Computed values

harmonic transition-state theory on optB88-vdW//rev-vdW-DF2 run on reaction Mo(CH3C(CH2)(CH3)N)((CH3)3CN)* → Mo((CH3)3CN)* + CH3C(CH2)(CH3)N* on Si-terminated Mo3Si(110) (remark: the same calculation in rev-vdW-DF2 missed its lab check on barriers) finished: log10 of the forward rate constant in s⁻¹ at 200 °C = 3.5, log10 of the forward rate constant in s⁻¹ at 300 °C = 5.3, log10 of the forward rate constant in s⁻¹ at 400 °C = 6.5, log10 of the reverse reaction rate per site in s⁻¹ at unit coverages and 300 °C = 6.0